Computed values

## a 6-layer stack of MoS2 in AbA BcB AbA BcB CaC AbA stacking, sites lettered from the bottom, anions in capitals
HSE06 on r2SCAN+rVV10 geometries results
remark: not checked against measurements
fraction of the CBM state localized on layer 5 from the bottom: 0.00 %
fraction of the CBM state localized on layer 6 from the bottom: 0.00 %